tetragonal Ta2W (P4/mmm, #123), neutral V_Ta defect (next to 8 W), supercell size: 24 atoms
functional: PBE
DOS near EF (about ±0.4 eV): 1.045 states/eV per atom

Au3CuIn2 (P4mm), Hg substituting for Au (next to 1 Au, 4 Cu and 5 In), 1 in 12
functional: r²SCAN
DOS near EF (about ±0.4 eV): 0.286 states/eV per atom